DFT results

Formula; Space group; Case; Theory; Remark; Result
zinc-blende InP; F-43m; interstitial P, net spin 0 μB at charge +3 and 1 μB at charge +2; HISS; "one charge is never the lowest (negative U); such values missed their lab check"; "Franck–Condon relaxation energy in charge state +3 after a vertical transition from charge state +2 0.65 eV; Franck–Condon relaxation energy in charge state +2 after a vertical transition from charge state +3 0.91 eV"
alpha-gallium nitride; -; Os-for-Ga substitution (Os(Ga)), charge +3, spin 1, about C3v symmetry, nucleus: Ga with 4 N at 1.91 to 2.07 Å, 3.27 Å from the atom with the most spin, mean of 6 alike; DD-PBE0 on HSE06 geometries; the isotropic part lacks core polarization; "A_iso(⁶⁹Ga) 16.6 MHz; dipolar hyperfine coupling T(⁶⁹Ga) (A∥ = A_iso + 2T) 3.76 MHz"
amorphous gallium-zinc oxide (5:1 Ga:Zn); -; "O atom (bonded to 2 Ga; to 3 Ga without the defect; 2.40 Å from the defect) at an O vacancy holding one H (charge -1; as H on metal; the missing O was bonded to 3 Ga; nearest metals Ga at 1.8 Å, Ga at 1.8 Å, Ga at 2.5 Å, Ga at 3.4 Å and Ga at 3.7 Å)"; DFT (r2SCAN); "such values missed their lab check; a learned potential made the glass; metals trap two of the electrons"; "oxygen-17 quadrupolar coupling C_Q -5.51 MHz; asymmetry ηQ of the quadrupole coupling tensor 0.66"
atomic H adsorbed on Al-terminated γ-TiAl(110) precovered with 8.8 H per nm²; -; 1.37 nm² cell; optB88-vdW//rev-vdW-DF2; the same calculation in rev-vdW-DF2 missed its lab check on clean surfaces; "formation energy referenced to gas-phase H2 -0.25 eV; change in adsorption energy relative to the clean surface (positive = weaker binding) 0.30 eV"
HF2⁻-mediated Ta–O bond scission in the Ta2O5 model cluster TaO(OH)2-OTaO(OH)2 in water; -; 1 further explicit water, etchant at 1 mol/L, a path on which the metal first binds the new group; ωB97M-V/C-PCM//B3LYP-D4; "this method missed its lab check; includes the metal's uptake of water; the metal may hold too few waters; with so few waters the separated reactants lie too high, so the etchant seems too reactive; forms with a further bridge, which can be much lower, were left out"; ΔGPC relative to isolated reactants (T = 25 °C) -118.2 kJ mol⁻¹
EtSH adsorbed on Si(111), with one F on each top Si atom; -; coverage 0.87 per nm², intact; r2SCAN+rVV10; an idealized termination; "energy cost of deforming the surface to its adsorbed geometry 0.18 eV; deformation energy of the adsorbate 0.02 eV; interaction energy of the deformed adsorbate and surface -0.53 eV; change in nonlocal dispersion energy on adsorption -0.24 eV"
reaction Si2Cl6* → 2 SiCl3* on Co/Si-terminated CoSi(100) precovered with 2.6 acac per nm²; -; 1.56 nm² cell, acac: acetylacetonate; r2SCAN+rVV10//rev-vdW-DF2; "the same calculation in rev-vdW-DF2 missed its lab check on clean surfaces' barriers; a lower path, on which other bonds change too, may exist; the slab's lower magnetic state isn't used"; "activation energy from the adsorbed reactant 2.42 eV; apparent activation energy relative to the gas-phase reactant 1.87 eV"
zinc blende SiGe; F-43m, No. 216; vanadium-for-Si substitution, an ordered alloy, charge -1, spin 1, about Td symmetry, nucleus: Si with 4 Ge at 2.39 to 2.40 Å, 7.87 Å from the atom with the most spin, mean of 12 alike; DD-PBE0 on HSE06 geometries; the isotropic part lacks core polarization; "Fermi-contact hyperfine coupling a for silicon-29 0.66 MHz; anisotropic part b of the silicon-29 hyperfine interaction (where A∥ = a + 2b) 0.17 MHz"
bare Mo(110); -; "band of the skeletal bend at CH bonded to two C and two Mo (mixed with the skeletal bend at C bonded to two C and two Mo; the higher in wavenumber of 2 such; one mode per cell) at the reacting site after the step C5H5* → C5H4* + H* (earlier: Cp is adsorbed alone), 1.1 nm² cell"; rev-vdW-DF2; "not checked against measurements; the product may have lower forms"; absolute IR intensity A per cell (E-field perpendicular to the surface) 0.3 km/mol
hydroxylated monoclinic HfO2(-111), with 2.3 terminal OH and 2.3 bridging OH per nm²; -; "surface Hf atom (bonded to H and 6 O; 1.6 Å below the adsorbate-free surface's top heavy atom; one of 2 alike) beside the adsorbed product of the step O-H* + SiH3(NSi2H6) → O-SiH3* + disilazane, coverage 0.76 per nm²"; r2SCAN on r2SCAN+rVV10 geometries; the product may have lower forms; "ground-state q_Bader(Hf) 2.60 e; Bader atomic charge q(Hf) in the core-hole final state, hole charge counted 2.72 e; full span of initial-state Hf 4f7/2 XPS shifts within the set of like atoms (highest − lowest) 0.13 eV"
wurtzite indium nitride; P63mc, No. 186; B-for-In substitution (B(In)), charge +1, 1 unpaired electron, B relaxed off the site, no free-carrier scattering, 1e20 defects/cm³, averaged over directions; PBEsol (partly with r2SCAN force constants) + T-matrix and Boltzmann transport; "the same calculation in r2SCAN missed its lab check on dopants that give free carriers; the defect's scattering is probably a little low; leaves out scattering by the defect's spin or reorientation; from a small supercell, whose images affect the defect strongly; the host's gap nearly or wholly closes in this functional; sensitive to a small gap between the defect's levels"; "κL (300 K, boundary MFP 20 nm) 8.24 W/m·K; κL (300 K, boundary MFP 100 nm) 15.5 W/m·K; κL (300 K, boundary MFP 1000 nm) 26.3 W/m·K"
hafnon (hafnium silicate); -; F-for-O substitution paired with an Y-for-Hf substitution (F(O)–Y(Hf)), charge -1, spin 1/2, about Cs symmetry, nucleus: O with 1 Si at 1.64 Å and 2 Hf at 2.08 to 2.28 Å, 1.64 Å from the atom with the most spin, mean of 2 alike; r2SCAN on HSE06 geometries; "this charge is never the stable one; in a test radical the isotropic part was over 25% off the all-electron value"; "¹⁷O isotropic hyperfine coupling constant -58.8 MHz; ¹⁷O dipolar hyperfine coupling T (A∥ = a_iso + 2T) -8.42 MHz"
Ga vacancy near the SiO2 interface on both polar faces of GaN; -; 3.3 Å into the GaN from interface 1, the Ga face, (0001), of GaN against SiO2; TASK; "one site in one model; the same calculation in HSE06 missed its lab check"; "Et − Ev (0/-1), GaN 0.31 eV; Et − Ev (-1/-2), GaN 1.09 eV; Et − Ev (-2/-3), GaN 1.65 eV"
the reaction SiH2I2* → SiH2I* + I* on Ni-terminated δ-Ni2Si(100) (axes b < a < c) precovered with 22.9 Ni per nm²; -; 1.05 nm² cell; r2SCAN+rVV10//rev-vdW-DF2; "the same calculation in rev-vdW-DF2 missed its lab check on clean surfaces' barriers; may include the slab's own magnetism; it may split as it lands; the saddle is mainly another motion than the bond's breaking; further bonds break past the saddle"; activation energy from the adsorbed reactant 0.11 eV
InF3 surface with (01-12) orientation; -; "ligand transfer F* + AlCl(CH3)2 → CH3* + AlFCl(CH3), which hands CH3 to a top In atom (originally bonded to 6 F; already with 1 CH3 in place of as many F), 1.17 nm² cell"; RPBE//r2SCAN+rVV10; "not checked against measurements; other bonds change too"; "ΔE (separated reactants → separated products) -0.19 eV; reaction energy from the separated reactants to the adsorbed products, before desorption -0.05 eV; desorption energy of the product molecule -0.14 eV"
clean Ag(111); -; ordered monolayer of the phosphonic acid C12H27O3P (R-PO(OH)2 → RPO3* + H2, R = dodecyl), 4.63 molecules per nm², 1 per cell; rev-vdW-DF2; not checked against measurements; "average reaction energy per adsorbate (uncoated surface and gas as reference, negative = favourable) -0.49 eV; ΔE_rxn per unit area (vs uncoated surface + gas, negative if exothermic) -2.3 eV/nm²; work function of the unfunctionalized surface 4.77 eV"